Calculated properties

Crystal & System & Method & Density of states within about 0.4 eV of the Fermi level [states/eV per atom] \\
\hline
half-Heusler YbPtSb & neutral Yb interstitial (Yb_i), periodic cell with 24 atoms & r²SCAN & 5.615 \\